Computed values

At the r²SCAN level, N on O's site in amorphous InGaZnO4 of low density (4.75 g/cm³) (charge +1, as N bonded to an O, with O bonded to Ga at 1.92 Å, In at 2.39 Å, and N bonded to Ga at 1.98 Å, Zn at 2.05 Å, In at 2.14 Å) (remark: a learned potential made the glass) shows a O-N bond length of 1.553 Å, a highest harmonic wavenumber of the defect's atoms, with the host held of 715 cm-1, a Bader charge of that O of -0.92 e and a Bader charge of that N of -0.89 e.
At the r²SCAN+rVV10 level, a free-standing (101) slab of polar orthorhombic (Pca21) Hf0.5Zr0.5O2 with 8 cation layers (polar axis c, Hf and Zr in alternate planes, with 2 H2O taken up on each face per 37 Å² cell) (remark: not checked against measurements; it may have no barrier to the lower form; only metastable) shows a mean bond length of H2O bound to 1 cation (at the polarization's positive face) of 2.32 Å and a mean Bader charge of H2O bound to 1 cation (at the polarization's positive face) of 0.01 e.
At the ωB97M-V//ωB97X-D3(BJ) level, the gas-phase dissociation MoCl(OH)⁻ → MoCl + OH⁻ (remark: not checked against measurements) shows a dissociation energy at 0 K of 3.76 eV.
According to GGA-PBEsol, layered hexagonal GaN alloyed with Zn and Hf (8.33% and 8.33% of the cation sublattice, respectively), flat layers imposed (stress-free, one quasi-random Ga40Zn4Hf4N48 cell) (remark: not checked against measurements) has a lattice constant a of 3.347 Å and a lattice constant c of 4.723 Å.
According to harmonic transition-state theory on RPBE//rev-vdW-DF2, the SiFI3* → SiFI2* + I* step on the Si-terminated RhSi(011) slab (MnP prototype, axes b < a < c) (remark: no saddle, as the path falls straight to the products) has a log10 of the backward rate constant in s⁻¹ (300 °C, per site at unit coverages) of 0.5 and a log10 of the reaction probability per collision from the gas (300 °C) of -7.9.
According to LAK on r²SCAN geometries, an O atom (bonded to 1 In, 2 Ga and 1 Zn; 2.50 Å from the defect) at an O vacancy (charge 0; the missing O was bonded to 1 In and 3 Ga; nearest metals Ga at 1.4 Å, Ga at 1.5 Å, Ga at 2.4 Å, In at 2.4 Å and Ga at 3.2 Å) in a-InGaZnO (In:Ga:Zn = 1:3:2) (remark: such values missed their lab check; a learned potential made the glass) has a quadrupole coupling C_Q of ¹⁷O of 2.79 MHz.
At the transition-state theory on optB88-vdW//r²SCAN+rVV10 level, octylphosphonic acid adsorbed on clean molybdenum (110) surface (1.54 nm² cell) (remark: not checked against measurements; crowded by its periodic images) shows a Arrhenius activation energy of molecular desorption (250 °C) of 2.33 eV, a log10 of the rate constant of molecular desorption in s⁻¹ (150 °C) of -7.1, a log10 of the rate constant of molecular desorption in s⁻¹ (250 °C) of -1.8, a log10 of the rate constant of molecular desorption in s⁻¹ (350 °C) of 1.8 and a log10 of the rate constant of molecular desorption in s⁻¹ (450 °C) of 4.3.
According to harmonic transition-state theory on optB88-vdW//rev-vdW-DF2, the dissociation of adsorbed CHICO into adsorbed CICO and H on Ru(0001) (remark: the same calculation in rev-vdW-DF2 missed its lab check on barriers; probably too high; only an estimate, as no saddle converged; further bonds break past the saddle) has a log10 of the forward rate constant in s⁻¹ (200 °C) of -19.9, a log10 of the forward rate constant in s⁻¹ (300 °C) of -13.8, a log10 of the forward rate constant in s⁻¹ (400 °C) of -9.6 and a log10 of the reaction probability per collision from the gas (300 °C) of -5.0.
At the r²SCAN+rVV10 level, an inhibitor layer of butanethiol (bound by BuSH → C4H9S* + ½ H2) on clean copper (110) surface (1.08 nm² cell) (remark: this method missed its lab check on layers' densities and losses) shows a saturation coverage (until sites run out or further molecules gain over 1.4 eV less than the first) of 5.6 molecules per nm².
At the r²SCAN+rVV10 level, a single Rh adatom on bare RuO2(110) (unreacted with the surface) (remark: this method missed its lab check; the slab's magnetism may be an artefact) shows a binding energy against the free atom (positive if bound) of 3.25 eV.
At the rev-vdW-DF2//r²SCAN+rVV10 level, the reaction Li* + NMe3(g) → Li(NMe3)* at a top Li atom (originally bonded to 5 F) on LiF(100) (1.18 nm² cell) (remark: not checked against measurements) shows a reaction energy of the ligand's uptake of -0.48 eV.
At the rev-vdW-DF2 level, MoONCl3 on Mo/N-terminated β-Mo2N(001) (remark: some starts fell apart, so it may be short-lived) shows a shortest bond from adsorbate Mo to surface Mo of 2.81 Å, a shortest bond from adsorbate Cl to surface Mo of 2.46 Å, a shortest bond from adsorbate N to surface Mo of 2.02 Å, a shortest bond from adsorbate O to surface Mo of 1.99 Å, a longest Mo-Cl bond length within the adsorbate of 2.53 Å and a Mo-N bond length within the adsorbate of 1.98 Å.
According to RPBE on r²SCAN geometries, Ni-site Mo in amorphous Ni50Ta50 (mean over sites) (remark: not checked against measurements; a learned potential made the glass; only 1 site gave a value; sites were chosen for an easy hop of the host's atom) has a barrier to hop into a neighbouring Ni vacancy of 2.05 eV.
At the r²SCAN level, a Zn atom (bonded to 4 O; 3.08 Å from the defect) at an O vacancy (charge +2; the missing O was bonded to 1 In and 2 Ga; nearest metals In at 2.0 Å, Ga at 2.6 Å, Ga at 2.7 Å, Zn at 3.1 Å and Zn at 3.3 Å) in a-InGaZnO (In:Ga:Zn = 2:1:1) (remark: such values missed their lab check; a learned potential made the glass) shows a quadrupole coupling C_Q of ⁶⁷Zn of 22.5 MHz and a field-gradient asymmetry η of 0.82.
According to ωB97M-V/SMD//B3LYP-D4 with no outer waters, the aqueous [Ti(OH)4(H2O)2] complex (distorted octahedral, singlet) has a HOMO energy of -10.737 eV, a LUMO energy (may be a diffuse state) of 0.595 eV, a continuum solvation energy of -156.3 kJ/mol and a dipole moment of 10.85 D.
At the rev-vdW-DF2 level, the dissociation of adsorbed CHCH2OH into adsorbed CCH2OH and H on Co(0001) shows a C-H distance in the transition state (breaking bond) of 1.56 Å, a magnitude of the transition state's imaginary frequency (rigid slab) of 669 cm-1, a net Bader charge on the adsorbate in the transition state of -0.49 e and a zero-point correction to the forward barrier of -0.11 eV.
According to RPBE//rev-vdW-DF2, CH2CHCCH* dissociation to CHCHCCH* + H* on Si-terminated IrSi(011) (cell axes ordered b < a < c) (remark: not checked against measurements) has a reaction energy (each species adsorbed separately) of 0.11 eV.
At the r²SCAN+rVV10 level, a free-standing (110) film of 16 cation layers cut from rock salt (Fm-3m) GaN (bare) (remark: not checked against measurements; the k-mesh can miss a band edge) shows an ionisation energy (mean of both faces) of 5.54 eV, an electron affinity (mean of both faces) of 4.12 eV and a calculated band gap (counting any surface states) of 1.42 eV.
According to PBE0-D3(BJ)//ωB97X-D3(BJ), the gas-phase dissociative ionization e⁻ + CH2Cl2 → CH2Cl⁺ + Cl + 2 e⁻ has a thermochemical threshold energy at 0 K of 12.15 eV.
At the r²SCAN-D4//ωB97X-D3(BJ) level, Ru(CO)(N2)(g) dissociating to Ru(N2)(g) and CO(g) (remark: not checked against measurements) shows a bond dissociation energy at 0 K of 2.55 eV.
At the rev-vdW-DF2 level, the reaction 3 [Al(N(CH3)2)3]2(g) + Ru(CO)5(g) → RuAl6(s) + 9 HN(CH3)2(g) + 9 CH3NCH2(g) + 5 CO(g) (remark: this method missed its lab check, putting depositions too far uphill) shows an electronic reaction energy of 22.04 eV, a reaction free energy with each gas at 1 bar (200 °C) of 5.76 eV, a reaction free energy with each gas at 1 bar (300 °C) of 2.65 eV and a reaction free energy with each gas at 1 bar (400 °C) of -0.43 eV.
At the r²SCAN+rVV10 level, tetrakis(tert-butoxo)hafnium adsorbed on a full inhibitor layer of ethanol (bound by EtOH + OH* → C2H5O* + H2O; 5.9 per nm²), less one molecule per cell, on amorphous HfO2 with 6.7 OH per nm² (1.19 nm² cell) (remark: crowded by its periodic images; one patch of a glass that a learned potential made) shows a net Bader charge of the adsorbed molecule of 0.01 e.
According to DD-PBE0 on HSE06 geometries, the C-Ge pair (C_O–Ge_Si) in α-quartz SiO2 (P3221) (charge 0, spin 1, about C1 symmetry) has a net spin on all the C atoms of 1.75 electrons, a net spin on all the Ge atoms of 0.03 electrons, a net spin on all the O atoms of 0.17 electrons and a net spin on all the Si atoms of 0.04 electrons.
According to PBE0-D3(BJ)//ωB97X-D3(BJ), the gas-phase dissociation GaCl(NMe3) → GaCl + NMe3 (remark: not checked against measurements) has a bond dissociation energy at 0 K of 0.59 eV.